Computed values

[r2SCAN] MgPt₆Zn₅ in Immm: Fermi-level DOS including spin-orbit effects = 0.23 per eV per atom, cohesive energy with SOC = 3.98 eV per atom
[r2SCAN+rVV10] Th₂RuSe in R3̄m: ħω_p (intraband, unscreened) = 2.67 eV, lowest bare plasma energy over all polarisations = 1.22 eV, lowest plasmon energy = 12.28 eV, absorptance averaged over the solar spectrum in the opaque limit = 53 %, T_lum (film thickness 10 nm) = 29 %, width of the hyperbolic region = 0.00 eV
[r2SCAN+rVV10] C10H8CoN2O6V2 in P-1: average spin moment per Co atom including induced moments = 3 μB
[r2SCAN] Li₃ZnGa in P2₁/m: imaginary part of the dielectric constant due to interband transitions at 3 eV = 12, imaginary part of the dielectric constant due to interband transitions at 5 eV = 4.4
[r2SCAN] ScMnRu in Imma: color coordinate L* = 80, CIELAB a* = 1, b* coordinate in CIELAB colour space = -1, CIE 1976 a,b chroma = 1
[r2SCAN+rVV10] C₁₆H₁₃N₃S in P1̄: elastic tensor component C45 = 0.5 GPa, elastic tensor component C46 = -2.0 GPa, elastic tensor component C56 = -0.6 GPa
[r2SCAN+rVV10] BiAlS₃ in P2₁/c: shear modulus μ = 19.5 GPa, E = 47.6 GPa, Poisson's ratio ν = 0.22, crystal density = 4.67 g/cm3, inverse volume compressibility = 26.1 GPa, universal anisotropy factor AU = 1.3
[r2SCAN+rVV10] Tl4La3InS8 in R-3m: size of the In NMR quadrupolar coupling CQ = 4.48 MHz, highest nuclear quadrupole resonance frequency of indium = 0.747 MHz
[r2SCAN with spin–orbit coupling] La2MnAuN in P4/mmm: magneto-crystalline anisotropy energy density K_MCA = 0.035 MJ/m³, magnetic anisotropy ΔE = 0.023 meV per magnetic atom
[r2SCAN] NaLiMgCl4 in Imma: average Na Bader charge = 0.87 e, average Li Bader charge = 0.91 e, average Mg Bader charge = 1.75 e, average Cl Bader charge = -0.88 e
[r2SCAN] Ni6Pt5Cu in Immm: Fermi-level DOS including spin-orbit effects = 1.16 per eV per atom, cohesive energy with SOC = 4.85 eV per atom
[HSE06] AgHg₂InTe₄ in I4̄2m: calculated E_gap = 0.48 eV
[r2SCAN] BaGe₃ in P6₃/mmc: absorption cross section per unit volume of a small sphere in water from 400 to 700 nm = 9.9 μm²/μm³, absorption cross section per unit volume of a small sphere in water from 700 to 1350 nm = 3.2 μm²/μm³
[r2SCAN] X1-thulium oxyorthosilicate: elastic tensor component C44 = 77.6 GPa, elastic tensor component C55 = 27.0 GPa, elastic tensor component C66 = 66.7 GPa, elastic tensor component C15 = -25.9 GPa, elastic tensor component C25 = -3.5 GPa, elastic tensor component C35 = -40.9 GPa
[r2SCAN] LaMgPd₂ in Pmmn: heat of formation = -0.74 eV per atom
[r2SCAN+U+rVV10 shifted to the HSE06 gap] TlMnBrCl₂ in P4/mmm: long-wavelength refractive index = 2.02, electronic contribution to the dielectric constant = 4.08, refractive index at 589 nm = 2.08, optical birefringence (λ → ∞) = 0.025, birefringence value (Δn) at λ = 589 nm = 0.030, Abbe's number = 24